Calculated properties

reaction HCOOH* → HCO* + OH* on Ru(0001) precovered with 1.3 dmpd per nm², 1.59 nm² cell, dmpd: 2,4-dimethylpentadienyl
functional: harmonic transition-state theory on rev-vdW-DF2
remark: this method missed its lab check on clean surfaces' barriers; any barrier to entering the layer is left out
log10 of the unblocked reaction probability per gas-surface encounter at 300 °C (no blocking by the layer): -0.1

wurtzite GaN (P6$_{3}$mc), In atom occupying a Ga lattice site paired with a Mg atom occupying a Ga lattice site (In$_{\mathrm{Ga}}$–Mg$_{\mathrm{Ga}}$), charge -1, Cs symmetry, local vibrational mode: the 3rd highest of 3, in a phonon gap
functional: r2SCAN
kinetic energy distribution (KED) fraction for the Mg atom in the defect: 0.38
modal KE fraction (nearby Ga, maximum of 3 values): 0.11
fractional contribution of a nearby gallium atom to the kinetic energy of the mode (2nd highest of 3 such contributions): 0.10
fractional contribution to the kinetic energy of the mode from one nitrogen atom located 2.02 Å from the defect magnesium: 0.04
kinetic energy distribution (KED) fraction for one indium atom in the vicinity of the defect: 0.04
fractional contribution of a nearby gallium atom to the kinetic energy of the mode (3rd highest of 3 such contributions): 0.04

amorphous indium gallium zinc oxide with an atomic ratio of In:Ga:Zn = 3:2:1, O atom (neighbours Zn at 1.99 Å (which has 4 O), In at 2.16 Å (5 O), In at 2.17 Å (6 O), In at 2.46 Å (3 O); 2.4 Å from the defect) at an O vacancy (charge 0; the missing O was bonded to 3 In and 1 Ga; nearest metals In at 1.4 Å, Ga at 2.1 Å, In at 2.3 Å, In at 2.6 Å and Zn at 3.3 Å), 1 eV broadening, energy scale calibrated to ZnO's measured peak
functional: r2SCAN with a full core hole
remark: not checked against measurements; a learned potential made the glass; it may ionize in a larger cell
oxygen K-shell absorption cross-section σ at the spectrum's only peak: 1.31 Mb

gaseous TiCp(OMe)3, name: (cyclopentadienyl)trimethoxotitanium
functional: G0W0@ωB97X-D3(BJ)//ωB97X-D3(BJ)
remark: not checked against measurements
IE of occupied level 1, numbered from the top with degenerate levels merged: 8.8 eV
IE of occupied level 2, numbered from the top with degenerate levels merged: 9.0 eV
IE of occupied level 3, numbered from the top with degenerate levels merged: 9.7 eV
IE of occupied level 4, numbered from the top with degenerate levels merged: 10.1 eV
IE of occupied level 5, numbered from the top with degenerate levels merged: 10.7 eV
IE of occupied level 6, numbered from the top with degenerate levels merged: 11.0 eV

amorphous Ga-Zn oxide (Ga:Zn = 5:1), Ga atom (with a share of the trapped electrons; neighbours O at 1.84, 1.94 and 2.00 Å; nearest metal Ga at 2.46 Å; 1.52 Å from the defect) at an O vacancy (charge 0; the missing O was bonded to 3 Ga; nearest metals Ga at 1.5 Å, Ga at 1.6 Å, Ga at 2.1 Å, Ga at 3.6 Å and Ga at 3.7 Å)
functional: r2SCAN
remark: a learned potential made the glass
change in atomic-sphere s occupancy Δn$_{s}$ (same atom, with the defect minus without): 0.11

baddeleyite-type HfO$_{2}$, Co atom occupying a Hf lattice site (Co$_{\mathrm{Hf}}$), charge -2, 3 unpaired electrons, no free-carrier scattering, 1e20 defects/cm³, averaged over directions
functional: PBEsol (partly with r2SCAN force constants) + T-matrix and Boltzmann transport
remark: the same calculation in r2SCAN missed its lab check on dopants that give free carriers; the defect's scattering is probably a little low; leaves out scattering by the defect's spin or reorientation; the host's anharmonic force constants fit less well than usual
k$_{L}$ (T = 200 K): 16.5 W/(m·K)
k$_{L}$ (T = 400 K): 8.42 W/(m·K)
k$_{L}$ (T = 600 K): 5.85 W/(m·K)

c-Si, substitutional In paired with a Li interstitial defect (In$_{\mathrm{Si}}$–Li$_{\mathrm{i}}$), charge 0, C3v symmetry, atom: the defect's Li, with 9 Si and 1 In as neighbours
functional: PBEsol at r2SCAN's lattice
largest wavenumber from the one-atom partial Hessian (rest of the 64-site supercell frozen, one k-point): 404 cm^-1

first transition state in the aqueous cleavage of the Si-Si bond of SiH$_{2}$(SiH$_{3}$)-SiH$_{3}$ (a cluster model of silicon) by OH⁻, 1 further explicit water, etchant at 1 mol/L, associative path; at this point: Si-O forms
functional: B3LYP-D4/C-PCM
remark: the vibrations don't confirm a saddle
distance between the central Si and the leaving Si: 2.334 Å
bond-forming Si–O distance: 2.597 Å
∠(forming bond, bond to LG): 75 degrees

ZnTe (F-43m), Mg on Zn's site, neutral, 1e20 defects/cm³
functional: HSE06 (partly with r2SCAN force constants) + T-matrix and Boltzmann transport
remark: the same calculation in r2SCAN missed its lab check; the change in the bonds probably reaches beyond the atoms calculated
average rate of phonon scattering by defects at 0.5 THz: 0.031 ns⁻¹
average rate of phonon scattering by defects at 1 THz: 0.85 ns⁻¹
average rate of phonon scattering by defects at 1.5 THz: 8.4 ns⁻¹
average rate of phonon scattering by defects at 2 THz: 6.7 ns⁻¹

monoclinic (P21/c) Hf0.5Zr0.5O2 with Gd on 6.25% of the cation sites, Ti on 3.12% of the cation sites and compensating vacancies on 1.56% of the O sites, stress-free, one quasi-random Zr15Hf14Gd2TiO63 cell
functional: PBEsol
mean static k value at fixed strain: 19.7
smallest principal component of the clamped static dielectric tensor: 16.7
intermediate principal low-frequency dielectric constant at constant strain, ionic plus electronic: 20.2
largest principal static dielectric constant at fixed strain: 22.1

α-quartz SiO$_{2}$(0001) with 9.7 geminal silanols per nm² after 6.3 OH per nm² were exchanged for Cl, one impact of a neutral 25 eV Ar atom, incident along the normal, on a line that passes 1.52 Å from Cl 0.7 Å above the top and 1.33 Å from O 2.2 Å below the top, slab at 0 K, depths below the host's highest atom, negative above it
functional: r2SCAN molecular dynamics
remark: one trajectory, not a mean
increase in potential energy at t = 1.2 fs: -0.01 eV
increase in potential energy at t = 7.1 fs: 0.04 eV
increase in potential energy at t = 13 fs: 0.57 eV
increase in potential energy at t = 19 fs: 2.85 eV
increase in potential energy at t = 25.2 fs: 5.89 eV
increase in potential energy at t = 32.1 fs: 5.37 eV

gas-phase protolysis Cu(hfac)(cod) + HCl → Cu(cod)Cl + Hhfac, Hhfac: hexafluoroacetylacetone (enol), cod: 1,5-cyclooctadiene, hfac: hexafluoroacetylacetonate
functional: PBE0-D3(BJ)//ωB97X-D3(BJ)
remark: the same calculation in ωB97M-V missed its lab check on transition metals' reaction enthalpies
ΔH$_{rxn}$ at 298 K: 16.8 kJ mol⁻¹

an Al vacancy near the interface of SiO2 on the polar faces of Al0.25Ga0.75N, 3.9 Å into the Al0.25Ga0.75N from interface 2, the N face, (000-1), of Al0.25Ga0.75N against SiO2, at a site bonded to 4 N
functional: HSE06
remark: one site in one model; this method missed its lab check
one third of the trace of the 14N hyperfine tensor A, atom with the most spin, charge state -2: 32.6 MHz

pristine ZrN(100), ordered monolayer of the thiol C18H38S (R-SH → RS* + ½ H2, R = octadecyl), 3.18 molecules per nm², 1 per cell
functional: optB88-vdW on rev-vdW-DF2 geometries
remark: not checked against measurements
grafting energy per molecule from the vapour onto the ungrafted surface (favourable when negative): -4.05 eV

ZrAl$_{3}$ (I4/mmm), free-standing [110] nanowire (d = 0.79 nm), D023 structure, 16 atoms per repeat, as Al12Zr4
functional: RPBE on rescaled r2SCAN geometries
remark: this method missed its lab check on elements' work functions; run without spin, though it may be magnetic
workfunction ϕ: 3.85 eV

C_O in the Ru(0001)/a-Al$_{2}$O$_{3}$/Ru(0001) stack, 8.7 Å from the electrode's outer plane at interface 1, in the amorphous Al2O3, at a site bonded to 3 Al, 10.5×10¹³ per cm²
functional: LAK
remark: one site in one model; the defect moves or rebonds away from this site; includes another atom's leaving its site; includes a wider rearrangement of the stack; not checked against measurements
defect formation energy at the Fermi energy of the electrode relative to graphite and O$_{2}$ molecules: 7.37 eV